DFT results

We ran PBEsol on r²SCAN+rVV10 geometries on a free-standing (111) film of 3 cation layers cut from polar orthorhombic (Pca21) Hf0.5Zr0.5O2 (polar axis c, Hf and Zr in alternate planes, with 4 H2O taken up on each face per 45 Å² cell) (remark: not checked against measurements) and found that its parent bulk phase energy with the monoclinic (P21/c) bulk set to zero is 55.2 meV per cation.
When CH3N(CH)CH2CH2N(CH3)CH3* → CH3N(C)CH2CH2N(CH3)CH3* + H* on Al/Ni-terminated NiAl(110) is calculated with rev-vdW-DF2, the C-H separation at the saddle point for the dissociating bond is 1.47 Å, the absolute value of the transition-state imaginary frequency, frozen slab is 604 cm⁻¹, the net Bader charge of the adsorbate at the transition state is -0.92 e and the ZPE correction to E_a,fwd is -0.13 eV.
We ran r2SCAN meta-GGA on an ordered alloy with Si substituting for 1 of 8 Ga atoms in gallium arsenide (GaAs) [#216] (Ga7SiAs8 (F-43m), uncharged cell) and found that its average lattice constant a (per host unit cell) is 5.679 Å and its volume difference from the pure host crystal per silicon atom is 1.7 Å3.
When a surface Ni atom (bonded to 5 Si, and to N of the adsorbate; 1.7 Å below the adsorbate-free surface's top heavy atom) beside reacted NO (split into N (on Ni and Si) and O (on Si)) on pristine (010) facet of Pnma NiSi (smallest lattice constant b) (coverage 0.89 × 10¹⁴ cm⁻²) is calculated with r²SCAN+rVV10 (remark: the thin slab distorts; the surface is metastable, as it has a lower form; other products may be lower), the smallest bonded Ni–Si distance is 2.24 Å, the longest Ni–Si bond length is 2.33 Å and the substrate–adsorbate bond distance d(Ni–N) is 2.24 Å.